transition state of the gas-phase ligand metathesis of HfCl₄ with BBr₃ yielding HfBrCl₃ and BBr₂Cl, singlet path, step 2 of 2 by ωB97X-D3(BJ) => Hf-Cl distance (bond that the reaction breaks) 3.70 Å, Hf-Cl Mayer bond order (bond that the reaction breaks) 0.06, B-Br distance (bond that the reaction breaks) 2.12 Å, B-Br Mayer bond order (bond that the reaction breaks) 0.80, Hf-Br distance (bond that the reaction forms) 2.68 Å, Hf-Br Mayer bond order (bond that the reaction forms) 0.63
cubic Mo₃Si (Pm3̄n), Mn at an interstitial site by PBEsol on r2SCAN geometries (remark: not checked against measurements) => solution energy (against bulk Mn) 5.00 eV
layered hexagonal phase of AlN containing zinc at 8.33% and hafnium at 8.33% of the cation sites, constrained to stay flat, clamped to the wurtzite phase's (0001) plane at -2% biaxial strain, one quasi-random Al40Zn4Hf4N48 cell by DFT (LDA) (remark: the same calculation in HSE06 missed its lab check) => calculated band gap (counting any defect levels) 2.0 eV
In-Ga-O in the amorphous phase (In:Ga at. ratio 2:1), O atom (bonded to 2 In and 2 Ga at 1.89 to 2.42 Å), defect-free, quenched sample 8 by LAK on r2SCAN geometries (remark: such values missed their lab check; a learned potential made the glass) => quadrupole coupling C_Q of ¹⁷O 2.33 MHz